1. α-nickel molybdate: r²SCAN+U bulk modulus 138 GPa
2. orthorhombic CdIn2GeN4 (Pmn2_1), temperature: 300, bands: hse06, carriers: holes, doping: 19: phonons at Γ and the response to a field (r²SCAN) static dielectric constant used in AMSET 12.5, effective polar optical phonon energy 66 meV
3. orthorhombic NbMo5 (Cmmm): rev-vdW-DF2 mean atomic volume 15.9 Å^3/atom
4. Ti2Nb8Mo (C2/m): r²SCAN, for the best-conducting or the mean polarisation (remark: above a zero of ε1 at 3.59 eV that is too damped to count) lowest plasmon resonance energy (max-conductivity or avg. polarization) 10.55 eV
5. monoclinic KNbS5 (P2_1/c), (100) surface plane: r²SCAN surface energy 0.10 J/m²
6. cubic potassium hexafluorogallate (Fm-3m): r²SCAN formation energy from the elements -3.04 eV/atom
7. rhombohedral Ni5O8 (R-3m): r²SCAN+U computed smallest direct gap 1.35 eV
8. orthorhombic Y3O4Cl (Cmcm): r²SCAN bulk modulus 111 GPa
9. monoclinic lutetium hafnate (C2/m): r²SCAN0 εs 9.1
10. LaMgB5O10 (P21/c): HSE computed band gap Eg 7.80 eV
11. hexagonal ThScSn (P6_3/mmc): r²SCAN modulus of rigidity 45 GPa, modulus of elasticity 113 GPa
12. cubic In3VO6 (Ia-3), gap: own, wavelength: 589, thickness: 30: r²SCAN+U with independent particles and r²SCAN+U's gap, at long wavelengths independent-particle refractive index in the long-wavelength limit 2.13, independent-particle birefringence Δn in the long-wavelength limit 0.000